DFT results

gaseous Ti(NEt2) (name: (diethylamido)titanium) was studied in ωB97M-V//ωB97X-D3(BJ) (remark: not checked against measurements), where its negative-ion vertical detachment energy equals 0.80 eV.
Within harmonic transition-state theory on optB88-vdW//rev-vdW-DF2, SiCl(CH₃)₂(ads) → SiClCH₃(ads) + CH₃(ads) on Mo(110) (remark: the same calculation in rev-vdW-DF2 missed its lab check on barriers; only an estimate, as no saddle converged; a reactant or product has no intact minimum) is found to have a log10 k$_b$ (s⁻¹ per site, unit coverages) at 300 °C of 8.4.